1. gas-phase dissociative electron attachment e⁻ + Hf(MeCp)(NMe2)2 → Hf(NMe2)2⁻ + MeCp: B2GP-PLYP-D3(BJ)//ωB97X-D3(BJ) (remark: not checked against measurements) thermodynamic threshold (T = 0 K) 4.33 eV
2. cubic MgO (Fm-3m), B<sub>Mg</sub>-B<sub>Mg</sub> pair, ground-state structure at each charge state q: r2SCAN meta-GGA (remark: the supercell may bias an open shell's anisotropy; not checked against measurements) lowest eigenvalue of the elastic dipole tensor in charge state -1, with the Fermi level at the VBM (positive for lattice expansion) -4.2 eV, elastic dipole tensor, middle principal component, q = -1, E<sub>F</sub> at VBM, positive if the defect expands the lattice 13.2 eV, largest principal value of the elastic dipole tensor in charge state -1 with the Fermi level at the VBM (positive for lattice expansion) 23.8 eV
3. amorphous MoO3 with 4.1 OH per nm² (a model of molybdenum's native oxide), reaction [C2H3O2]* + Ru(tmm)(CO)3 → [C2H3O2]Ru(tmm)(CO)2* + CO (Ru(tmm)(CO)3 = tricarbonyl(trimethylenemethane)ruthenium) at a full inhibitor layer of acetic acid (bound by AcOH + OH* → C2H3O2* + H2O; 4.1 per nm²), less one molecule per cell,, 1.46 nm² cell, gas at 10 Pa: transition-state theory on rev-vdW-DF2//r²SCAN+rVV10 (remark: not checked against measurements; a structure isn't fully relaxed; an unconfirmed saddle; one patch of a glass that a learned potential made; the reference layer relaxed to a lower form; with estimated vibrations) log10 of the first-order rate constant for reaction of the adsorbed species, in s⁻¹, at 250 °C -3.9
4. magnesium- and hafnium-codoped wurtzite Al<sub>0.67</sub>Sc<sub>0.33</sub>N, with 8.33% and 8.33% of cation sites occupied, respectively, zero stress, single Al<sub>24</sub>Sc<sub>16</sub>Hf<sub>4</sub>Mg<sub>4</sub>N<sub>48</sub> SQS, homogeneous polarization switching via the nonpolar h-BN-like phase: r²SCAN+rVV10 V/N<sub>cation</sub> at the transition state 23.13 Å^3, c/a ratio at the saddle point 1.289, calculated band gap E<sub>g</sub> (at the transition state) 1.81 eV
5. C (Fd-3m), interstitial H: DD-RSH-CAM (remark: not checked against measurements) most positive stable charge 1 e, minimum stable charge q<sub>min</sub> -1 e
6. 4H-CSi, O<sub>C</sub>-F<sub>i</sub> pair, 4H polytype, charge 0, spin 1/2, on the quasi-cubic site of C, about Cs symmetry, nucleus: Si with 4 C at 1.89 to 1.90 Å, 3.3 Å from the atom with the most spin: HSE06 hybrid DFT (remark: the isotropic part lacks core polarization) A<sub>iso</sub>(²⁹Si) -89.9 MHz, ²⁹Si dipolar hyperfine coupling T (A∥ = a<sub>iso</sub> + 2T) -2.20 MHz
7. silver in place of an titanium atom in amorphous TiN, average over sites: r2SCAN meta-GGA (remark: a learned potential made the glass) Ag Bader charge 0.36 e, atoms-in-molecules (AIM) volume of Ag 16.5 Å^3, magnetic moment per Ag atom 0.0 Bohr magnetons, distance from Ag to its nearest neighbor 2.15 angstrom
8. the reaction cyclo[C(CHC)CHCCHCHCH]* → cyclo[C(CHC)CCCHCHCH]* + H* on Ru(0001): r²SCAN+rVV10//rev-vdW-DF2 (remark: the same calculation in rev-vdW-DF2 missed its lab check) forward activation barrier from the adsorbed reactant 0.91 eV
9. amorphous In-Zn-O with In:Zn = 1:1, O atom (bonded to 2 In and 2 Zn at 1.97 to 2.18 Å), no defects, quench #1: HSE06 on r²SCAN geometries (remark: such values missed their lab check; a learned potential made the glass) nuclear quadrupole coupling constant C_Q of ¹⁷O -1.30 MHz
10. the aqueous equilibrium [Zr(OH)5(H2O)]⁻ ⇌ [Zr(OH)6]²⁻ + H⁺: PBE0-D3(BJ)/SMD//B3LYP-D4 with 12 explicit outer waters (remark: the same calculation in ωB97M-V/SMD missed its lab check; the method's mean absolute error on like measurements is 2.2 log units) ionisation constant pKa at 25 °C 9.2
11. the reaction CCHCHCHCCH2CH2CO* → CCHCHCHCCHCH2CO* + H* on Rh(211): rev-vdW-DF2 (remark: not checked against measurements) reaction energy relative to isolated adsorbed species, without coadsorbate interactions -0.44 eV
12. gaseous Ru(Me-amd)(CO)⁺, triplet, cation of: carbonyl(N,N'-dimethylacetamidinato)ruthenium: PBE0-D3(BJ)//ωB97X-D3(BJ) electronic energy difference (singlet minus triplet) 0.17 eV
13. cubic ClNa (Fm-3m), cleavage fracture on (210) planes, both surfaces Na–Cl terminated, initial interplanar distance 1.25 Å at the cleavage plane: HSE06 on r²SCAN geometries (remark: not checked against measurements) relaxed work of separation W<sub>sep</sub> in the 1×1 surface cell (both surfaces combined) 0.517 J/m^2
14. gaseous CH3CCl3⁻, doublet, in loosely held pieces, anion of: 1,1,1-trichloroethane: ωB97X-D3(BJ) d<sub>min</sub>(C–H) 1.091 angstrom, separation between the carbon atoms 1.481 angstrom, d<sub>min</sub>(C–Cl) 1.712 angstrom
15. gaseous NbCl4(SMe), name: tetrachloro(methanethiolato)niobium: ωB97X-D3(BJ) net atomic charge of niobium in the Hirshfeld scheme 0.69 e, least positive chlorine partial atomic charge (Hirshfeld) -0.16 e, Hirshfeld charge of the most positive chlorine atom -0.15 e, Hirshfeld charge on the methanethiolato ligand -0.06 e
16. zincblende GeSi, Ir<sub>Si</sub> defect, atomically ordered alloy, global-minimum geometry for each charge state q: HSE06 hybrid DFT (remark: the same atoms are lower as another defect; the spin is unsure; not checked against measurements) formation energy change ΔE<sub>form</sub> at the VBM for defect charge -1 and a -1.5% hydrostatic change in cell volume -10 meV, formation energy change ΔE<sub>form</sub> at the VBM for defect charge -1 and a +1.5% hydrostatic change in cell volume 8 meV, formation energy shift for q = -1 at E<sub>F</sub> = E<sub>V</sub> under -2% in-plane biaxial strain on (001), energetically preferred orientation -338 meV, formation energy shift for q = -1 at E<sub>F</sub> = E<sub>V</sub> under +2% in-plane biaxial strain on (001), energetically preferred orientation -322 meV, ΔE<sub>form</sub> (-1% strain, uniaxial stress ∥ [110], q = -1, E<sub>F</sub> at VBM, most stable orientation) -123 meV, ΔE<sub>form</sub> (+1% strain, uniaxial stress ∥ [110], q = -1, E<sub>F</sub> at VBM, most stable orientation) -158 meV
17. hexagonal CW (P-6m2), freestanding 1.75-nm-thick (11-20)-oriented thin film, 12 monolayers: RPBE on rescaled r²SCAN geometries (remark: this method missed its lab check on elements' work functions) electron work function 4.48 eV
18. Pb-alloyed RP Sr<sub>3</sub>Ti<sub>2</sub>O<sub>7</sub> (2 Sr → Pb per 2 f.u.), most stable configuration found, cell and ions fully relaxed, P-1 symmetry: r²SCAN+rVV10 (remark: not checked against measurements) normalised weight w_O at the valence band edge 0.68, normalised weight w_Pb at the valence band edge 0.28, Ti weight at the conduction band minimum (CBM) 0.90, O weight at the conduction band minimum (CBM) 0.08
19. β-Si3N4(0001) with 6.0 Si-H and 6.0 NH per nm², reaction aniline → NHPh* + H* (by N-H scission, opening one of the surface's Si-N bonds), 1.50 nm² cell: r²SCAN+rVV10 (remark: this method missed its lab check on barriers) activation barrier from the adsorbed state 1.99 eV, apparent activation energy relative to the separated reactants 1.36 eV
20. dissociation of adsorbed CH<sub>3</sub>C(CH<sub>2</sub>)N into CH<sub>3</sub>CCH<sub>2</sub>* and N* on Al-terminated θ-CuAl<sub>2</sub>(001): rev-vdW-DF2 length of the breaking C-N bond in the transition state 2.35 angstrom, magnitude of the TS imaginary frequency with the slab atoms held fixed 116 cm-1, q<sub>ads</sub>(TS), net Bader charge -3.08 e, ZPE correction to E<sub>a</sub>,fwd -0.09 eV
21. 0°-aligned WS<sub>2</sub> bilayer undergoing interlayer slip from AbA-BcB to AbA-CaC stacking, with -4% biaxial strain applied, stacking notation starts at the bottom, capitals mark anions: DFT-LDA (remark: not checked against measurements) lattice parameter fixed to that of the isolated monolayer at the same strain 3.006 angstrom, change in the electrostatic potential rise from the vacuum below to the vacuum above 119.1 mV, switchable out-of-plane polarization P_2D (half the absolute change in dipole per area) 0.527 pC/m, interlayer slip barrier 14.52 meV per unit cell, sliding barrier per area ΔE/A 1.856 meV/Å^2, maximum lateral force per unit area during interlayer sliding 548 MPa
22. orthorhombic Hf0.5Zr0.5O2(100) on amorphous SiO2, Si atom (bonded to 3 O at 1.61 to 1.64 Å and 1 Si at 2.42 Å; 1.4 Å from the defect's centre; 4.1 Å into the amorphous SiO2 from the interface) at an O vacancy (charge 0; 3.3 Å into the amorphous SiO2 from the interface) in a stack: r²SCAN ΔSCF on HSE06 geometries (remark: atoms' shifts narrowly missed their lab check; one small model of the interface; the alloy is an ordered stand-in; the frozen core made Si's shifts 12% too large in test molecules) Si 2p binding energy shift with respect to the same atom without the defect -0.67 eV
23. bare Co(0001) surface, S atom (in C6H5S; bonded to C, and to 2 Co of the surface) of reacted PhSH (split into C6H5S (on Co) and H (on Co)), adsorbed at a surface density of 1.19 × 10¹⁴ per cm²: PBEsol ΔSCF on r²SCAN+rVV10 geometries (remark: its lab check passed, but had no case like this; other products may be lower) S 2p3/2 binding energy (referenced to the Fermi level, calibrated to one measured line) 162.38 eV
24. monoclinic ZrO<sub>2</sub>(-111), hydroxylated (4.5 bridging OH per nm²), reaction [C4H10O3P]H* + Ru(EtCp)2 → [C4H10O3P]Ru(EtCp)* + EtCpH (Ru(EtCp)2 = bis(ethylcyclopentadienyl)ruthenium) at a full inhibitor layer of butylphosphonic acid (bound by BuPO3H2 + OH* → PC4H10O3* + H2O; 4.5 per nm²), less one molecule per cell,, 1.33 nm² supercell, gas pressure 10 Pa: transition-state theory on ωB97M-V//r²SCAN+rVV10 (remark: not checked against measurements; the reference layer relaxed to a lower form; with estimated vibrations) k<sub>B</sub> T² d ln k<sub>des</sub>/dT for the gaseous product at 250 °C 0.96 eV, decadic logarithm of the rate constant for release of the gaseous product from the surface in s⁻¹ at 250 °C 7.1
25. Cu single atom on freestanding graphene with a V<sub>6</sub> hole (one C6 ring removed) edged by 6 substitutional N atoms: rev-vdW-DF2 on r²SCAN+rVV10 geometries (remark: the same calculation in r2SCAN+rVV10 missed its lab check) binding energy at the global-minimum site with respect to the free atom, positive if bound 3.36 eV, relative energy of the deepest site (zero: adatom on pristine sheet) -2.98 eV
26. CH<sub>3</sub>N* dissociation to CH<sub>2</sub>N* + H* at the (321) surface of molybdenum: rev-vdW-DF2 (remark: this method missed its lab check) forward activation barrier from the adsorbed reactant 0.46 eV
27. orthorhombic Hf<sub>0.5</sub>Zr<sub>0.5</sub>O<sub>2</sub> film between (001)-oriented tungsten electrodes, with 6.0 extra oxygen atoms per square nanometer, O atom (bonded to 2 W at 2.10 to 2.23 Å and 2 Hf at 2.19 to 2.40 Å; 1.6 Å into the orthorhombic Hf0.5Zr0.5O2 from the electrode's outer plane that the polarization points away from) in a stack: LAK ΔSCF on r²SCAN geometries (remark: atoms' shifts narrowly missed their lab check; one small model of the interface; the stack has a lower, rebuilt form; the shift's zero is unsure by a few tenths of an eV) ΔE<sub>B</sub>(O 1s) relative to the average at 3–5.5 Å from the metal in orthorhombic Hf<sub>0.5</sub>Zr<sub>0.5</sub>O<sub>2</sub> -0.58 eV
28. a regular Si-Si bond with added 2 F near the interface of SiO2 on Si(001) (model 3), 1.6 Å into the Si from interface 1: HISS (remark: one site in one model; shallow levels aren't counted) charge state of lowest formation energy over the whole Si band gap 0.00 e
29. hexagonal AlN (P6<sub>3</sub>mc), struck N lattice atom, B4 (wurtzite) structure, knock-on atom with 4 bonds to Al, 192-atom box at 0 K, knock-on direction [0.11 0.08 -0.19 -1], 10° from aiming at a first neighbour, Al atom at forward distance 1.9 Å and lateral offset 0.3 Å, one simulation with 51.4 eV initial kinetic energy: r2SCAN meta-GGA (remark: not checked against measurements) stored energy of the relaxed damage 9.56 eV
30. dissociative electron ionisation of an isolated HfF<sub>3</sub>(OH) molecule giving neutral HfF<sub>2</sub>(OH), F⁺ and 2 outgoing electrons: r²SCAN-D4//ωB97X-D3(BJ) (remark: not checked against measurements) thermodynamic threshold (T = 0 K) 24.43 eV
31. the gas-phase dissociative ionization e⁻ + InH2(NMe3) → InH2 + NMe3⁺ + 2 e⁻: CCSD(T)//ωB97X-D3(BJ) (remark: not checked against measurements) thermodynamic threshold (T = 0 K) 8.66 eV
32. H_i defect in amorphous In-Ga oxide, cation ratio In:Ga = 1:1, average over sites: HISS (remark: a learned potential made the glass; not checked against measurements; in r2SCAN it would probably ionise first at some sites) lowest E<sub>m</sub> for one H jump from metal to metal, charge -1 0.94 eV